{"formula": "gas-phase dissociative ionization e⁻ + BH2(OEt) → BH2⁺ + OEt + 2 e⁻", "xc": "r2SCAN-D4//ωB97X-D3(BJ)", "remark": "not checked against measurements; a structure keeps a stray imaginary mode", "thermodynamic threshold energy at 0 K [eV]": 14.20}
{"formula": "the gas-phase dissociative electron attachment e⁻ + Hf(NEt2) → Hf + NEt2⁻", "xc": "r2SCAN-D4//ωB97X-D3(BJ)", "remark": "not checked against measurements; an atom's spin-orbit lowering may be too small", "thermodynamic threshold energy at 0 K [eV]": 3.20}